Al16 As31 Ga16 N1 (Fmm2, No. 42)
functional: r²SCANh
calculated band gap: 1.48 eV

Co2 Fe7 Lu3(10-11) (R-3m, No. 166)
functional: DFT-r2SCAN
vacuum work function: 3.28 eV

MnNi3Ge2 (P63/mmc)
functional: r²SCAN+rVV10
cell volume per atom: 12.2 Å³ per atom

Cr2SiO8 (P-3)
functional: DFT-HSE06
calculated band gap: 3.46 eV

clinopyroxene CaZnGe2O6(110)
functional: DFT-r2SCAN
E_vac − E_VBM: 7.44 eV

Ba3 O4 Sn1(010) (Pmn21, No. 31)
functional: DFT-r2SCAN
surface formation energy: 0.40 J m-2

Fe1 O6 V2 (C2/c, No. 15)
functional: r²SCAN+U
bulk modulus: 63 GPa

Mn1 Pt12 Ta3(111) (Im-3m, No. 229)
functional: DFT-r2SCAN
vacuum work function: 5.23 eV